Ba$_2$CdAs$_2$ [Ibam], +4.5% shear, axes [001] and [010]; HSE06; calculated minimum direct energy gap 1.491 eV; E$_{strained}$ − E$_{unstrained}$ 3.310 meV per atom; shear stress τ 0.715 GPa